Calculated properties

- α-quartz SiO2 (P3221), interstitial Si, charge +2: r2SCAN meta-GGA (remark: such values missed their lab check; the frozen core may make Si's shifts 10 to 20% too large) Si 2p initial-state CLS (binding-energy scale, perfect-crystal reference) of one atom at a distance of 1.6 Å from the defect centre 2.44 eV, Si 2p initial-state CLS (binding-energy scale, perfect-crystal reference) of one atom at a distance of 1.9 Å from the defect centre 1.23 eV, Si 2p initial-state CLS (binding-energy scale, perfect-crystal reference) of one atom at a distance of 2.7 Å from the defect centre 1.69 eV, Si 2p initial-state CLS (binding-energy scale, perfect-crystal reference) of one atom at a distance of 3.2 Å from the defect centre 1.59 eV, Si 2p initial-state CLS (binding-energy scale, perfect-crystal reference) of one atom at a distance of 3.4 Å from the defect centre 1.36 eV, Si 2p initial-state CLS (binding-energy scale, perfect-crystal reference) of one atom at a distance of 3.5 Å from the defect centre 1.30 eV
- clean Mo(110) surface, reaction MoCl5 → MoCl4* + Cl* at a full inhibitor layer of acetic acid (bound by AcOH → C2H3O* + O* + ½ H2; 3.9 per nm²), 1.54 nm² cell, gas at 10 Pa: transition-state theory on r²SCAN+rVV10 (remark: not checked against measurements; from a constrained structure, not a true saddle; with estimated vibrations) common logarithm of the rate coefficient for the reverse process (per second) at 400 °C 7.4, log10 of the fraction of impinging molecules that react at 400 °C 0.0
- Si, Ta$_\text{Si}$ center, charge +1, atom: Si with 3 Si at 2.42 Å and 1 Ta at 2.73 Å, 2.7 Å from the defect: HSE06 ΔSCF on r²SCAN geometries (remark: such values missed their lab check; one k-point can split like atoms by about 0.3 eV; the frozen core may make Si's shifts 10 to 20% too large) Si 2p BE shift vs. pristine crystal 0.29 eV
- non-crystalline Al$_{2}$O$_{3}$ with 7.2 F atoms per square nanometre, reaction Al* + 3 F* + 2 HCOOH(g) → Al vacancy + AlF(HCOO)2(g) + 2 HF(g) at a top Al atom (originally bonded to 2 O and 2 F), 1.11 nm² cell: ωB97M-V//r²SCAN+rVV10 (remark: r2SCAN+rVV10 missed its lab check on which materials etch; one patch of a glass that a learned potential made; the surface is metastable, as it has a lower form) energy of the overall reaction per atom removed 2.94 eV
- RP-phase Sr$_{4}$Ti$_{3}$O$_{10}$, (001) film at -0.5% biaxial strain, space group Cmce, the ideal Ruddlesden-Popper cell's axes a ≤ b: PBEsol on r²SCAN+rVV10 geometries (remark: this method missed its lab check) optical relative permittivity parallel to a 5.76, relative permittivity at optical frequencies for E ∥ b 5.76, ε$_{∞}$ along c 5.49
- β-Si$_{3}$N$_{4}$, N$_\text{Si}$ center, in its lowest form at each charge: HSE06 hybrid DFT (remark: the supercell may bias an open shell's anisotropy; not checked against measurements) change in defect formation energy at -1.5% volumetric strain under hydrostatic deformation, charge state 0 -148 meV, change in defect formation energy at +1.5% volumetric strain under hydrostatic deformation, charge state 0 134 meV, formation energy at -2% (001) biaxial strain relative to the unstrained crystal, q = 0 -578 meV, formation energy at +2% (001) biaxial strain relative to the unstrained crystal, q = 0 486 meV, formation energy at -1% strain under [100] uniaxial stress relative to the unstrained crystal, charge state 0, energetically most favourable orientation -129 meV, formation energy at +1% strain under [100] uniaxial stress relative to the unstrained crystal, charge state 0, energetically most favourable orientation 46 meV
- the gas-phase dissociative ionization e⁻ + SiOBr → SiBr⁺ + O + 2 e⁻: ωB97M-V//ωB97X-D3(BJ) (remark: not checked against measurements) thermodynamic threshold (T = 0 K) 12.67 eV
- SiC (F$\bar{4}$3m), Ge_C at the (110) APB, after sliding sideways from the ideal structure, charge 0: PBEsol on r²SCAN geometries (remark: not checked against measurements; the reference site may not be converged) ΔE$_{seg}$ (site adjacent to the fault plane, nearest position, negative = segregation favored) -2.076 eV